* Rb3NpGe2O8 [C2/m], Mössbauer hyperfine parameters of 237Np: r2SCAN meta-GGA chemical isomer shift of neptunium with respect to NpAl2 -36 mm/s
* Pb2ZnNpO6 [P21/c], Mössbauer hyperfine parameters of 237Np: r2SCAN meta-GGA chemical isomer shift of neptunium with respect to NpAl2 -60 mm/s